According to DFT (r2SCAN), monoclinic Ni₂CoSi (No. 11) has an electrons per atom (filled shells, Ni 3d) of 8.9, a band centre from the Fermi level (filled shells, Ni 3d) of -2.33 eV, an electrons per atom (filled shells, Co 3d) of 7.9, a band centre from the Fermi level (filled shells, Co 3d) of -2.43 eV, an electrons per atom (filled shells, Si 3p) of 3.1 and a band centre from the Fermi level (filled shells, Si 3p) of -5.00 eV.
At the r2SCAN+rVV10 level, triclinic C₁₈H₁₂N₄O₄ (No. 2) shows an electrons per atom (filled shells, C 2p) of 2.6, a band centre from the valence band top (filled shells, C 2p) of -5.46 eV, an electrons per atom (filled shells, H 1s) of 0.7, a band centre from the valence band top (filled shells, H 1s) of -5.67 eV, an electrons per atom (filled shells, O 2p) of 4.5 and a band centre from the valence band top (filled shells, O 2p) of -5.19 eV.
At the DFT (r2SCAN) level, monoclinic Ti₈Sn₂Bi (No. 12) shows an electrons per atom (filled shells, Bi 6s) of 1.6, a band centre from the Fermi level (filled shells, Bi 6s) of -12.16 eV, an electrons per atom (filled shells, Bi 6p) of 3.7 and a band centre from the Fermi level (filled shells, Bi 6p) of -3.96 eV.
According to DFT (r2SCAN), tetragonal Y₂MnNi₃P₄ (No. 115) has an electrons per atom (filled shells, Y 4d) of 2.3, an electrons per atom (filled shells, Mn 3d) of 5.8, a band centre from the Fermi level (filled shells, Mn 3d) of -2.83 eV, an electrons per atom (filled shells, Ni 3d) of 8.9, a band centre from the Fermi level (filled shells, Ni 3d) of -2.75 eV and an electrons per atom (filled shells, P 3p) of 3.8.
At the DFT (r2SCAN) level, orthorhombic Ti₆InAl₅ (No. 71) shows an electrons per atom (filled shells, Al 3p) of 2.4 and a band centre from the Fermi level (filled shells, Al 3p) of -2.99 eV.
According to DFT (r2SCAN), hexagonal LiYbPb (No. 187) has an electrons per atom (filled shells, Yb 5d) of 1.7, a band centre from the Fermi level (filled shells, Yb 5d) of -2.77 eV, an electrons per atom (filled shells, Yb 4f) of 13.6, a band centre from the Fermi level (filled shells, Yb 4f) of -0.45 eV, an electrons per atom (filled shells, Pb 6s) of 1.4 and a band centre from the Fermi level (filled shells, Pb 6s) of -8.51 eV.
At the r2SCAN+rVV10 level, tetragonal Fr₅HBr₄ (No. 139) shows an electrons per atom (filled shells, H 1s) of 1.6, a band centre from the valence band top (filled shells, H 1s) of -0.23 eV, an electrons per atom (filled shells, Br 4p) of 5.8 and a band centre from the valence band top (filled shells, Br 4p) of -2.21 eV.
According to r2SCAN+rVV10, monoclinic FeAuTe₄ (No. 12) has an electrons per atom (filled shells, Te 5p) of 4.3 and a band centre from the Fermi level (filled shells, Te 5p) of -3.35 eV.
According to DFT (r2SCAN), orthorhombic Ti₃NiIr₂Zn₂Al (No. 38) has an electrons per atom (filled shells, Ti 3d) of 3.0, a band centre from the Fermi level (filled shells, Ti 3d) of -2.07 eV, an electrons per atom (filled shells, Ni 3d) of 8.9, a band centre from the Fermi level (filled shells, Ni 3d) of -2.03 eV, an electrons per atom (filled shells, Ir 5d) of 8.0 and a band centre from the Fermi level (filled shells, Ir 5d) of -3.28 eV.
At the DFT (r2SCAN) level, tetragonal NaPbRhF₆ (No. 102) shows an electrons per atom (filled shells, F 2p) of 5.6 and a band centre from the valence band top (filled shells, F 2p) of -4.30 eV.
According to r2SCAN+U, monoclinic ZnNiAu₂O₆ (No. 15) has an electrons per atom (filled shells, O 2p) of 5.0 and a band centre from the Fermi level (filled shells, O 2p) of -3.43 eV.
According to DFT (r2SCAN), monoclinic K₂U₃N₆ (No. 12) has an electrons per atom (filled shells, N 2p) of 3.8 and a band centre from the valence band top (filled shells, N 2p) of -2.88 eV.
At the DFT (r2SCAN) level, monoclinic PbPdSi(P₂O₇)₂ (No. 11) shows an electrons per atom (filled shells, Si 3p) of 1.0, a band centre from the valence band top (filled shells, Si 3p) of -8.09 eV, an electrons per atom (filled shells, P 3p) of 1.1, a band centre from the valence band top (filled shells, P 3p) of -6.59 eV, an electrons per atom (filled shells, O 2p) of 5.0 and a band centre from the valence band top (filled shells, O 2p) of -4.07 eV.
According to DFT (r2SCAN), Ba5Sb (P4/mmm) has an electrons per atom (filled shells, Ba 5p) of 6.0, a band centre from the Fermi level (filled shells, Ba 5p) of -14.72 eV, an electrons per atom (filled shells, Sb 5s) of 1.8, a band centre from the Fermi level (filled shells, Sb 5s) of -8.48 eV, an electrons per atom (filled shells, Sb 5p) of 4.9 and a band centre from the Fermi level (filled shells, Sb 5p) of -1.71 eV.
According to DFT (r2SCAN), Ba7Ge6 (Pnma) has an electrons per atom (filled shells, Ba 5p) of 6.0, a band centre from the Fermi level (filled shells, Ba 5p) of -13.85 eV, an electrons per atom (filled shells, Ge 4s) of 1.6, a band centre from the Fermi level (filled shells, Ge 4s) of -7.54 eV, an electrons per atom (filled shells, Ge 4p) of 3.7 and a band centre from the Fermi level (filled shells, Ge 4p) of -1.38 eV.
According to DFT (r2SCAN), tetragonal Ni₅Zn₂Sn (No. 139) has an electrons per atom (filled shells, Ni 3d) of 9.0, a band centre from the Fermi level (filled shells, Ni 3d) of -1.77 eV, an electrons per atom (filled shells, Zn 3d) of 10, a band centre from the Fermi level (filled shells, Zn 3d) of -7.49 eV, an electrons per atom (filled shells, Sn 5s) of 1.4 and a band centre from the Fermi level (filled shells, Sn 5s) of -8.72 eV.